First-principles data

crystal & space group & system & functional & remark & result \\
\hline
HfO₂:(Sc,P) in the polar Pca2₁ phase, on 6.25% and 6.25% of cation sites respectively & - & σ = 0, single SQS configuration, Hf₂₈Sc₂P₂O₆₄ & HSE & not checked against measurements & theoretical band-gap energy (counting any defect levels) 5.96 eV \\
HfO₂:Sr,Nb (3.12 and 6.25 cat%, respectively) in the monoclinic P21/c phase & - & σ = 0, single SQS configuration, Hf₂₉Nb₂SrO₆₄ & r2SCAN+rVV10 & not checked against measurements & theoretical band-gap energy (counting any defect levels) 3.48 eV \\
monoclinic (P21/c) Hf0.75Zr0.25O2 with Ga on 12.5% of the cation sites and compensating vacancies on 3.12% of the O sites & - & stress-free, one quasi-random Hf21Zr7Ga4O62 cell & LDA & not checked against measurements & theoretical band-gap energy (counting any defect levels) 3.64 eV \\
antiparallel bilayer of H-WTe2 on GaS in AbbA BaB stacking & - & sites labeled bottom to top, uppercase for anions and lowercase for cations, strained to the same lattice parameter & HSE06 on r2SCAN+rVV10 geometries & not checked against measurements & theoretical band-gap energy 1.42 eV \\
B and La co-doped wurtzite AlN (4.17% and 4.17% of cation sites, respectively) & - & fully relaxed, one Al₄₄B₂La₂N₄₈ SQS, lowest unconstrained polarization switching pathway found for 48 f.u. & HSE06 on r2SCAN+rVV10 geometries & - & theoretical band-gap energy (at the transition state) 4.36 eV \\
tetragonal (P42/nmc) HfO2 with La on 6.25% of the cation sites and H on 3.12% of the anion sites & - & stress-free, one quasi-random Hf30La2O62H2 cell & HSE & not checked against measurements; the tetragonal cell is distorted, and is tetragonal only on average & theoretical band-gap energy (counting any defect levels) 5.48 eV \\
single sheet of AlS in the GaSe structure type on a polar single sheet of Ga₂S₃ in the α-In₂Se₃ structure type & - & 1×1 on 1×1, lattice matched by straining the polar layer, dipole pointing to the GaSe-type AlS on the 4-coordinated-metal side & r2SCAN+rVV10 & not checked against measurements & theoretical band-gap energy 1.41 eV \\
silicon-doped wurtzite Al₀.₇₅Sc₀.₂₅N (6.25% of the cation sites) with 2.08% compensating cation vacancies & - & (0001) film, +1% biaxial strain, Al₃₂Sc₁₂Si₃N₄₈ SQS cell, homogeneous polarization switching via the h-BN-like structure & HSE06 on r2SCAN+rVV10 geometries & - & theoretical band-gap energy (at the transition state) 3.04 eV \\
t-phase HfO₂ (space group P42/nmc) with 6.25 cation% Y and 6.25 cation% P & - & σ = 0, single SQS configuration, Hf₂₈Y₂P₂O₆₄ & GGA-PBEsol & not checked against measurements; the tetragonal cell is distorted, and is tetragonal only on average & theoretical band-gap energy (counting any defect levels) 4.42 eV \\
Pca2₁ Hf₀.₂₅Zr₀.₇₅O₂ with 3.12% Ge on the cation sites & - & no applied stress, Zr₂₄Hf₇GeO₆₄ quasirandom supercell (one configuration), homogeneous reversal via polar-spacer layer interchange & HSE06 on r2SCAN+rVV10 geometries & another path to the same state is lower & theoretical band-gap energy (at the transition state) 5.82 eV \\
Pca2₁ ZrO₂ with 6.25% Sn on the cation sites & - & film orientation (111), biaxial strain +2%, one Zr₃₀Sn₂O₆₄ SQS, switching path: uniform, via Pbcm, oxygen through the cation planes & HSE06 on r2SCAN+rVV10 geometries & - & theoretical band-gap energy (at the transition state) 5.15 eV \\
Ca5Ti4O13 & Cmc21 & - & DD-PBE0 on r2SCAN+rVV10 geometries & - & theoretical band-gap energy 4.02 eV \\
Zn and W co-doped wurtzite GaN (37.5% and 12.5% of cation sites, respectively) & - & σ = 0, single SQS configuration, Ga₂₄Zn₁₈W₆N₄₈ & LDA & the same calculation in HSE06 missed its lab check & theoretical band-gap energy (counting any defect levels) 0.02 eV \\
GaSe/SnSSe van der Waals heterostructure with GaSe below and SnSSe above, AbbA BcA stacked, SnSSe sequence S-Sn-Se from the bottom & - & sites labeled bottom to top, uppercase for anions and lowercase for cations, strained to the same lattice parameter & rev-vdW-DF2 with spin-orbit coupling & not checked against measurements & theoretical band-gap energy 0.41 eV \\
Mg and Si co-doped wurtzite Al₀.₇₅Sc₀.₂₅N (2.08% and 2.08% of cation sites, respectively) & - & σ = 0, single SQS configuration, Al₃₄Sc₁₂SiMgN₄₈ & HSE06 on r2SCAN+rVV10 geometries & this method missed its lab check & theoretical band-gap energy (counting any defect levels) 4.77 eV \\
(Mg, Ta):Hf₀.₅Zr₀.₅O₂, antipolar orthorhombic Pbca, Mg/(all cations) = 6.25%, Ta/(all cations) = 12.5% & - & σ = 0, single SQS configuration, Hf₁₃Zr₁₃Ta₄Mg₂O₆₄ & HSE06 on r2SCAN+rVV10 geometries & not checked against measurements & theoretical band-gap energy (counting any defect levels) 4.83 eV \\
La/H co-substituted polar orthorhombic Hf₀.₅Zr₀.₅O₂, La at 6.25% of the cation sublattice and H at 3.12% of the anion sublattice & - & σ = 0, single SQS configuration, Hf₁₅Zr₁₅La₂O₆₂H₂ & GGA-PBEsol & not checked against measurements & theoretical band-gap energy (counting any defect levels) 3.92 eV \\
AlN, layered hexagonal, buckling suppressed by constraint, cation-site dopants Mg (16.7%) and Hf (16.7%) & - & lattice-matched in plane to wurtzite (0001), biaxially strained by -2%, one SQS supercell (Al₃₂Mg₈Hf₈N₄₈) & HSE06 on r2SCAN+rVV10 geometries & this method missed its lab check & theoretical band-gap energy (counting any defect levels) 2.02 eV \\
antipolar orthorhombic (Pbca) HfO2 with Y on 6.25% of the cation sites and Ta on 6.25% of the cation sites & - & clamped to the polar phase's (001) plane at -2% biaxial strain, in its own lowest orientation, one quasi-random Hf28Y2Ta2O64 cell & HSE06 on r2SCAN+rVV10 geometries & not checked against measurements & theoretical band-gap energy (counting any defect levels) 5.36 eV \\
non-centrosymmetric orthorhombic Pca21 ZrO₂ co-substituted with N on 3.12% of the anion positions and H on 3.12% of the anion positions & - & stress-free conditions, Zr₃₂O₆₀N₂H₂ computational cell, concerted polarization reversal of the whole cell via the tetragonal state & HSE06 on r2SCAN+rVV10 geometries & - & theoretical band-gap energy (at the transition state) 4.99 eV \\
Sc-doped orthorhombic Pbcn Hf₀.₇₅Zr₀.₂₅O₂ with 12.5% of cation sites doped and charge-compensating O vacancies on 3.12% of O sites & - & σ = 0, single SQS configuration, Hf₂₁Zr₇Sc₄O₆₂ & HSE06 on r2SCAN+rVV10 geometries & not checked against measurements & theoretical band-gap energy (counting any defect levels) 5.39 eV \\
Cd-doped wurtzite ZnO with Cd on 8.33% of cation sites & - & (0001)-oriented film at +3% biaxial strain, single Zn₄₄Cd₄O₄₈ special quasirandom structure & GGA-PBEsol & the same calculation in HSE06 missed its lab check & theoretical band-gap energy (counting any defect levels) 0.60 eV \\
HfO₂:(Sr,Ta) in the polar Pca2₁ phase, on 3.12% and 6.25% of cation sites respectively & - & no applied stress, one quasirandom Hf₂₉Ta₂SrO₆₄ supercell, single-domain homogeneous reversal, Pbcm-mediated, O crossing from one side of the cation planes to the other & HSE06 on r2SCAN+rVV10 geometries & - & theoretical band-gap energy (at the transition state) 5.27 eV \\
antipolar orthorhombic (Pbca) Hf0.75Zr0.25O2 with Ba on 6.25% of the cation sites and compensating vacancies on 3.12% of the O sites & - & stress-free, one quasi-random Hf23Zr7Ba2O62 cell & HSE06 on r2SCAN+rVV10 geometries & not checked against measurements & theoretical band-gap energy (counting any defect levels) 5.62 eV \\
layered hexagonal (held flat) AlN with Ca on 8.33% of the cation sites and Zr on 8.33% of the cation sites & - & clamped to the wurtzite phase's (0001) plane at -1% biaxial strain, one quasi-random Al40Ca4Zr4N48 cell & HSE06 on r2SCAN+rVV10 geometries & this method missed its lab check & theoretical band-gap energy (counting any defect levels) 2.74 eV \\
wz-AlN with O impurities on 6.25% of anion lattice sites, compensated by vacancies on 2.08% of cation lattice sites & - & (0001) film at +3% biaxial strain, Al47N45O3 cell, lowest unconstrained path found for polarization reversal in 48 formula units & HSE06 on r2SCAN+rVV10 geometries & - & theoretical band-gap energy (at the transition state) 4.57 eV \\
polar orthorhombic (Pca21) Hf0.5Zr0.5O2 with Ba on 6.25% of the cation sites and compensating vacancies on 3.12% of the O sites & - & (001) film at 0% biaxial strain, one quasi-random Hf15Zr15Ba2O62 cell & HSE06 on r2SCAN+rVV10 geometries & not checked against measurements & theoretical band-gap energy (counting any defect levels) 5.32 eV \\
KTaO₃ crystallized in a perovskite lattice & - & (110) film at +2% biaxial strain, space group Cmm2 & DD-PBE0 on r2SCAN+rVV10 geometries & not checked against measurements & theoretical band-gap energy 3.77 eV \\
Ca-doped antipolar orthorhombic Pbca ZrO₂ with 6.25% Ca on the cation sites and 3.12% charge-compensating O vacancies on the O sites & - & Zr₃₀Ca₂O₆₂ SQS supercell, one configuration, matched to the polar phase's (001) plane at -2% biaxial strain, own lowest-energy orientation & GGA-PBEsol & not checked against measurements & theoretical band-gap energy (counting any defect levels) 3.59 eV \\
GaN in the flat-layer P6_3/mmc-type hexagonal structure (planarity imposed), 8.33% of cation sites occupied by Fe & - & σ = 0, single SQS configuration, Ga₄₄Fe₄N₄₈ & HSE06 on r2SCAN+rVV10 geometries & this method missed its lab check & theoretical band-gap energy (counting any defect levels) 2.29 eV \\
hexagonal wurtzite Al₀.₇₅Sc₀.₂₅N with a cation-site Ca fraction of 2.08% and an anion-site O fraction of 2.08% & - & σ = 0, single SQS configuration, Al₃₅Sc₁₂CaN₄₇O & GGA-PBEsol & the same calculation in HSE06 missed its lab check & theoretical band-gap energy (counting any defect levels) 3.17 eV \\
Hf₀.₅Zr₀.₅O₂:Y,P (6.25 and 6.25 cat%, respectively) in the monoclinic P21/c phase & - & σ = 0, single SQS configuration, Hf₁₄Zr₁₄Y₂P₂O₆₄ & HSE06 on r2SCAN+rVV10 geometries & not checked against measurements & theoretical band-gap energy (counting any defect levels) 5.32 eV \\